Simulation summary

We ran rev-vdW-DF2//r2SCAN+rVV10 on the reaction [C6H6N]* + MoCp2H2 → H* + [C6H6N]MoH(C5H5)2 (MoCp2H2 = bis(cyclopentadienyl)dihydridomolybdenum) at a full inhibitor layer of aniline (bound by aniline → C6H6N* + ½ H2; 4.5 per nm²) on bare TiN(100) slab (cell footprint 1.78 nm²) (remark: not checked against measurements; from a constrained structure, not a true saddle; its electronic state is in doubt) and found that its ΔE‡ relative to the separated reactants is 4.71 eV and its energy barrier with respect to the adsorbed state is 5.18 eV. We ran DD-PBE0 on HSE06 geometries on an aluminum–vacancy defect pair (Al_Ti–V_O) in rutile titanium dioxide (charge +2, spin 1/2, about C1 symmetry, nucleus: Ti with 6 O at 1.80 to 2.20 Å, 2.2 Å from the atom with the most spin) and found that its isotropic HFCC of titanium-47 is 2.13 MHz, its anisotropic HFCC b(⁴⁷Ti) in A∥ = A_iso + 2b is 0.15 MHz, its ⁴⁷Ti QCC is 19.4 MHz and its spin-up minus spin-down electron count in the atom's Voronoi cell is -0.013 electrons. We ran PBEsol on La,Ge-codoped polar orthorhombic (Pca2_1) Hf0.5Zr0.5O2 with La on 6.25% and Ge on 3.12% of the cation sites and compensating vacancies on 1.56% of the O sites (stress-free cell, one SQS of composition Zr15Hf14La2GeO63, uniform +P to -P reversal, polar ↔ spacer layers) (remark: not checked against measurements; includes an atom's hop to another site) and found that its energy barrier for polarization reversal is 31.7 meV per formula unit, its ΔE between final and initial polarization states, E_final − E_initial, with dopants kept on their original sites is -4.8 meV per formula unit and its c-axis spontaneous polarization, half the polarization change on switching is 48.5 μC cm⁻². When an isolated pair of neutral V and Lu atoms (lowest electronic state found, positive if the Lu end is positive) is calculated with scalar-relativistic r2SCAN, the dipole moment at a separation of 2.2 Å is 0.14 D. We ran RPBE//r2SCAN+rVV10 on the reaction Cl* + H* → HCl(g) (recombinative desorption) at neighbouring atoms of two dimers in one row (Si-Cl and Si-H) on otherwise clean Si(001)-(2×1) with one subsurface As atom directly below the reaction site (cell cross-section 2.36 nm² parallel to the surface) (remark: not checked against measurements) and found that its reaction energy to the separated products is 2.28 eV. We ran r2SCAN+rVV10 on a near-interface N dangling bond back-bonded to two Si for Si3N4 on polar Al0.25Ga0.75N faces (5.5 Å into the amorphous Si3N4 from interface 1, the metal face, (0001), of Al0.25Ga0.75N against Si3N4, total charge 0, reaction: N• + H2 → N-H + H) (remark: one path at one site in one model; the released atom ends up bonded, not free; not checked against measurements) and found that its back-reaction barrier, Eb,rev is 1.08 eV. When an isolated Ir adatom at an Zn-alloyed A-type step edge on Ir(111) (Zn in alternate edge sites) is calculated with RPBE (remark: the same calculation in r2SCAN+rVV10 missed its lab check on barriers; the adatom is metastable, as it's lower once it enters or rearranges the surface; the added element's arrangement is assumed), the energy barrier for adatom hops across the upper terrace is 0.493 eV, the diffusion barrier for hopping along the lower step edge is 1.299 eV, the step-down diffusion barrier via the hopping mechanism, relative to the upper-edge site is 0.948 eV, the ESB for a descending hop (descent transition state relative to terrace transition state) is 0.284 eV, the interlayer diffusion barrier by the exchange (push-out) mechanism, from the upper step edge is 0.103 eV and the ES barrier for descent by exchange, E_saddle(step) − E_saddle(terrace) is -0.561 eV. We ran PBEsol on P at the Σ7 (0001) twist grain boundary in hcp Ru (one solute atom per 1.33 nm²) (remark: only its sign in r2SCAN was checked against measurements) and found that its Rice-Wang strengthening energy per solute atom (positive = strengthening, negative = embrittling), solute left at its as-cleaved site is -0.72 eV. We ran a collision-limit estimate on r2SCAN-D4//PBE0-D3(BJ) on the gas-phase reaction NCl → N + Cl (remark: not checked against measurements) and found that its log10(k∞,max/s⁻¹) at 200 °C is -17.5, its log10(k∞,max/s⁻¹) at 300 °C is -11.8 and its log10(k∞,max/s⁻¹) at 400 °C is -7.8. We ran RPBE ΔSCF on r2SCAN+rVV10 geometries on a Cl atom (bonded to Zr, and to Al of the surface; one of 2 alike) of intact adsorbed ZrCl4 on bare Al(111) surface (surface coverage 0.91 nm⁻²) (remark: its lab check passed, but had no case like this) and found that its EB(Cl 2p3/2) (EF = 0, calibrated to one experimental line) is 198.89 eV. When boron substituted for silicon at the (101) twin boundary in MnP-structured NiSi (GB solute coverage = 0.99 atoms nm⁻²) is calculated with PBEsol + Landauer transport (remark: the same calculation in r2SCAN missed its lab check on pure metals' clean boundaries; a lower structure may exist; may not be converged), the excess specific resistance relative to the clean boundary is 0.14 fΩ m², the RA product is 1.75 fΩ m², the mean electron reflectance is 52.5 % and the area-normalised Landauer conductance, G/A is 0.3002 ×10¹⁵ S/m². When C2F6 adsorbed on hydroxylated α-Al2O3(0001), with 15.3 bridging OH per nm² (coverage 0.73 per nm², intact) is calculated with r2SCAN+rVV10, the surface deformation energy is 0.00 eV, the adsorbate strain energy (distortion/interaction analysis) is 0.00 eV, the interaction energy (E_int) of the distorted fragments, adsorbate and surface is -0.30 eV and the nonlocal dispersion component of E_ads is -0.21 eV.